Computed values

ωB97M-V//ωB97X-D3(BJ) run on gaseous InH(OiPr), name: hydrido(isopropoxo)indium finished: In 5p share of the extra electron's orbital in the relaxed anion = 42 %, In 5s share of the extra electron's orbital in the relaxed anion = 30 %, H 1s share of the extra electron's orbital in the relaxed anion = 21 %, root-mean-square radius of the extra electron's orbital in the relaxed anion = 2.1 Å